Calculated properties

compound; space group; functional; result
Mo1 Ru1 Ta1 Ti1; P4mm; r2SCAN; highest NQR line (Ru) 18.7 MHz
Sr2ScAsO6; Fm-3m; r2SCAN; highest NQR line (O) 1.79 MHz
Ba2 Hf1 O6 Rh1; Fm-3m; r2SCAN; highest NQR line (O) 1.48 MHz
Fe1 Hf1 Ru1 Ti1; P4mm; r2SCAN; highest NQR line (Ru) 3.46 MHz
Ba2ZnTaO6; Fm-3m; r2SCAN; highest NQR line (O) 0.802 MHz
Ca2Rh3Ge; R-3m; r2SCAN; highest NQR line (Ge) 6.66 MHz
Ba2 In1 O6 Re1; Fm-3m; r2SCAN; highest NQR line (O) 1.27 MHz
Ag1 Fr2 I6 Tl1; Fm-3m; r²SCAN+rVV10; highest NQR line (I) 278 MHz